Simulation summary

rev-vdW-DF2 run on solid chromium acetylacetonate (Cr(acac)3), P21/c phase, molecular solid, 4 formula units in each primitive cell finished: mean Cr-O bond length = 1.959 Å, shortest intermolecular O-H contact = 2.30 Å, shortest intermolecular H-H contact = 2.14 Å, shortest intermolecular C-H contact = 2.77 Å, shortest intermolecular Cr-C contact = 4.31 Å